Simulation summary

[HSE06 on r2SCAN+rVV10 geometries] anatase polymorph of TiO2 with 1 La and 1 V incorporated substitutionally at Ti sites for every 8 formula units, lowest-energy arrangement identified, zero stress, space group Cm (No. 8) (remark: not checked against measurements; functionals give different space groups): calculated VBM–CBM gap = 3.5 eV
[HSE06 on r2SCAN+rVV10 geometries] antipolar Pbca phase of ZrO2 with 3.12% of the cations replaced by Y, another 3.12% by Ga and 1.56% of the O atoms removed for charge compensation, relaxed lattice parameters and positions (zero stress), one Zr30YGaO63 SQS, no configurational averaging (remark: not checked against measurements): calculated VBM–CBM gap (counting any defect levels) = 5.3 eV